{"formula": "Fe2LuO5Sr", "sg": "P4/mmm", "xc": "HSE", "density of states within about 0.2 eV of the Fermi level [states/eV per atom]": 0.017, "largest spin moment on one atom [μB]": 3.912}
{"formula": "BCaPb2Ru2", "sg": "P4/mmm", "xc": "GGA-PBEsol", "elastic constant C33 [GPa]": 124.8, "elastic constant C44 [GPa]": 23.20, "Poisson's ratio (Hill average)": 0.304, "longitudinal speed of sound in a polycrystal [km/s]": 4.166, "transverse speed of sound in a polycrystal [km/s]": 2.211, "elastic Debye temperature [K]": 274.4}
{"formula": "Co3NiS4Se4", "sg": "C2/m", "xc": "PBEsol+DMFT", "largest lasting moment of a d shell in the paramagnet [μB]": 0.132, "largest instantaneous moment of a d shell [μB]": 1.362, "mass enhancement of the quasiparticles": 1.142}
{"formula": "ordered Sn2.5Si0.5C2", "sg": "R3m", "case": "at 8 GPa", "xc": "MS-PBEl", "remark": "doubtful: the k-mesh, or the interpolation on it, may be too coarse", "density of states within about 0.2 eV of the Fermi level [states/eV per atom]": 0.320}
{"formula": "AuMo2Se4", "sg": "Fd-3m", "xc": "PET-OMat-S (machine-learned potential)", "remark": "not the ground state; without LO-TO splitting", "highest zone-center phonon frequency [cm⁻¹]": 245}
{"formula": "AsBa5BiO2", "sg": "Cm", "xc": "GGA-PBEsol", "formation energy [eV per atom]": -1.7}
{"formula": "VPO5", "sg": "P42/mbc", "case": "-1% uniaxial strain along [001]", "xc": "HSE", "mean electron effective mass [electron masses]": 2.72}
{"formula": "AlCoCuMn", "sg": "F-43m", "xc": "HSE12s", "computed band gap [eV]": 0.0}
{"formula": "AgSiZr", "sg": "I4/mmm", "xc": "GGA-PBEsol", "volume [Å³ per atom]": 17}
{"formula": "GaLuO3", "sg": "Cmcm", "xc": "SevenNet-0 (machine-learned potential)", "shear modulus (Hill average) [GPa]": 87.12, "Young's modulus (Hill average) [GPa]": 225.7, "Poisson's ratio (Hill average)": 0.295, "longitudinal speed of sound in a polycrystal [km/s]": 5.730, "transverse speed of sound in a polycrystal [km/s]": 3.090, "elastic Debye temperature [K]": 466.7}
{"formula": "Cl5Hf2O", "sg": "I4/mmm", "xc": "r²SCAN", "volume [Å³ per atom]": 27}
{"formula": "BiCu3In2", "sg": "Amm2", "xc": "r²SCAN", "formation energy [eV per atom]": 0.2}
{"formula": "Cr2KO8RbSr", "sg": "R3m", "case": "+1.5% biaxial strain in the (0001) plane", "xc": "DD-PBE0", "computed smallest direct gap [eV]": 6.305}
{"formula": "ordered Si0.5Ge0.5", "sg": "P-3m1", "xc": "evGW@r²SCAN", "computed smallest direct gap [eV]": 1.492}
{"formula": "cesium hexabromotantalate(V)", "sg": "R-3", "xc": "GGA-PBEsol", "hole mass (harmonic mean over directions) [m_e]": 1.834}
{"formula": "Bi3NbO7", "sg": "C222_1", "case": "+2.4% biaxial strain in the (010) plane, other dimensions held", "xc": "GW (G0W0@r²SCAN)", "computed smallest direct gap [eV]": 3.026}